chalcopyrite silver indium diselenide by PBEsol => calculated band gap Eg 0.00 eV; vs measured: band gap = 1.2 eV
monoclinic Ge2 S1 Se3 Sn2 (Pm), superlattice with a 4 + 4 repeat by LDA (remark: doubtful: the k-points may have missed a band edge, or a crossing of bands) => calculated band gap Eg 0.60 eV
tungsten disulphide (WS2), freestanding sheet, double layer, interlayer rotation 180°, S at the W top site by PBEsol0 => calculated band gap Eg 2.55 eV
tetragonal Ag1 Te2 Y1 (I-42d) by HSE06@PBE => calculated band gap Eg 2.41 eV
AlGaPAs (Pmm2), 1 + 1 superlattice by GW (G0W0 from PBE) => calculated band gap Eg 1.76 eV
rhombohedral ordered KCl0.5Br0.5 (R-3m) by PBEsol+D3(BJ) => calculated band gap Eg 4.71 eV
tetragonal Ag1 Al1 Cu1 (I4mm) by PBE => calculated band gap Eg 0.00 eV
trigonal Ga1 In1 P1 Sb1 (P3m1) by PW91 => calculated band gap Eg 0.00 eV
rhombohedral BiAlO3 (R3c) by PBE => calculated band gap Eg 2.89 eV
ordered GaTe0.5Se0.5, freestanding sheet, untwisted bilayer, Se facing a hollow of the other layer by PBE+D3 => calculated band gap Eg 1.02 eV
trigonal S2 Se1 Te1 Zr2 (P3m1) by r²SCAN => calculated band gap Eg 0.00 eV
ordered InTe0.5Se0.5, freestanding sheet, double layer, interlayer rotation 180°, Se at the In top site by PBE => calculated band gap Eg 0.85 eV
ordered In0.5Ga0.5S, freestanding sheet, bilayer, 0° twist, S atop S by r2SCAN+D3(BJ) => calculated band gap Eg 1.99 eV
MoSTe, sheet, two layers, parallel, S over a hollow by r²SCAN (remark: doubtful: the gap is so narrow that the bands may be crossed or inverted) => calculated band gap Eg 0.05 eV
hexagonal lanthanum(III) oxide (P-3m1) by GW (G0W0 from PBE) => calculated band gap Eg 5.37 eV; vs measured: band gap = 6.0 eV (approximate)
orthorhombic Al1 As2 Ga1 In2 P2 (Pmm2), superlattice with a 1 + 1 repeat by PBE0@PBE => calculated band gap Eg 2.26 eV